DFT results

Ru(0001) with adsorbed Zn(C₂H₅)F; rev-vdW-DF2; minimum adsorbate–surface Zn–Ru distance: 2.72 Å; minimum adsorbate–surface F–Ru distance: 2.12 Å; intra-adsorbate Zn–C bond length: 1.98 Å; longest intra-adsorbate C-H bond length: 1.12 Å; intramolecular C–C bond length of the adsorbed species: 1.52 Å; intra-adsorbate Zn–F bond length: 2.00 Å